First-principles data

When CoPtAl2 (space group P21) is calculated with optB86b-vdW, the average DOS within approximately ±0.2 eV of the Fermi level is 0.680 states/eV per atom, the DOS spin polarization near E$_{F}$ is -15.37 % and the largest local spin magnetic moment μ$_{spin}$ is 0.475 μ_B.
We ran rVV10 on C16H11IO (space group P1) and found that its atomic volume is 10.8 A^3/atom.
We ran HSE on CsPdO$_{6}$Br (space group P312) (biaxial ε$_{∥}$ = +2.25%, (11$\bar{2}$0) plane) and found that its calculated E$_{gap}$ is 3.17 eV.
We ran AM05 on Y$_{2}$ScInN (space group P4/mmm) and found that its average DOS within approximately ±0.2 eV of the Fermi level is 0.438 states/eV per atom, its G$_{VRH}$ is 73.59 GPa, its VRH Young's modulus is 176.6 GPa, its single-crystal elastic constant C11 is 202.4 GPa, its single-crystal elastic constant C12 is 35.76 GPa and its single-crystal elastic constant C13 is 54.10 GPa.